DFT results

VAu₂AgSe₄ [P-42m] by AM05+U → hole mass (harmonic mean over directions) 0.413 m_e
Li₂CsSb [Pmmn] by DFT (LDA) (remark: doubtful) → hole mass (harmonic mean over directions) 0.329 m_e
CaSr₂O₃ [P-3m1] by optB86b-vdW → hole mass (harmonic mean over directions) 0.840 m_e
YInSnBr6 [P312] by DFT-PBEsol → hole mass (harmonic mean over directions) 1.317 m_e, shear modulus (Hill average) 4.48 GPa, Young's modulus (Hill average) 12.25 GPa, elastic constant C11 27.85 GPa, elastic constant C12 19.59 GPa
BPSe₄ [I-4] by WC → hole mass (harmonic mean over directions) 0.429 m_e
Cu₂Ag₄Fr₂TeS₃ [Cm] by DFT-r2SCAN → hole mass (harmonic mean over directions) 0.682 m_e, energy of mixing from FrAg2CuTe2 and FrAg2CuS2 in the C2/m structure 6.019 meV/atom
SrH₂S₂ [P-3m1] by BEEF-vdW → hole mass (harmonic mean over directions) 1.045 m_e
Ga₂Al₃N₃As₂ [C2] by DFT-PBEsol (remark: doubtful) → hole mass (harmonic mean over directions) 2.378 m_e